conversion of adsorbed Ir(cod) into adsorbed Ir(cyclo[CCH2CH2CHCHCH2CH2CH]) and adsorbed H on Ir(100), cod: 1,5-cyclooctadiene by optB88-vdW//rev-vdW-DF2 (remark: this method puts whole depositions too far uphill) => energy of reaction with all species adsorbed separately -0.04 eV
the reaction CH3CH2I* → CH3CHI* + H* on Rh(111) precovered with 1.9 (MeCp) per nm², 1.57 nm² cell by r2SCAN+rVV10//rev-vdW-DF2 (remark: not checked against measurements; an adsorbed state may be short-lived; the slab's lower magnetic state isn't used) => energy of reaction with all species adsorbed separately 0.45 eV
hydroxylated α-cristobalite SiO2(101) (single silanols, 4.9 OH/nm²), reaction O-SiH3* + O → O-SiH2* + OH (hydrogen abstraction by a radical; following O-H* + SiH3(NiPr2) → O-SiH3* + HNiPr2; the grafted Si is bonded to one O of the surface), 1.63 nm² supercell by r2SCAN+rVV10 (remark: not checked against measurements) => overall reaction energy ΔE (isolated reactants → isolated products) -0.61 eV, reaction energy from isolated reactants to adsorbed products (before desorption) -1.12 eV, desorption energy of the gas-phase product 0.52 eV